{"compound": "intermediate of the gas-phase abstraction IrF6 + GeH3 → IrF5 + GeH3F", "system": "triplet, with both the old and the new bonds, off the path", "method": "ωB97X-D3(BJ)", "Ir-F distance (bond that the reaction breaks) [Å]": 2.06, "Ir-F Mayer bond order (bond that the reaction breaks)": 0.35, "Ge-F distance (bond that the reaction forms) [Å]": 1.86, "Ge-F Mayer bond order (bond that the reaction forms)": 0.59}
{"compound": "gas-phase protonolysis TS for IrF5I + HI → IrF4I2 + HF", "system": "quartet path, step 1 of 2", "method": "ωB97X-D3(BJ)", "Ir-F distance (bond that the reaction breaks) [Å]": 2.07, "Ir-F Mayer bond order (bond that the reaction breaks)": 0.33, "H-I distance (bond that the reaction breaks) [Å]": 1.61, "H-I Mayer bond order (bond that the reaction breaks)": 0.95, "Ir-I distance (bond that the reaction forms) [Å]": 3.63, "Ir-I Mayer bond order (bond that the reaction forms)": 0.00}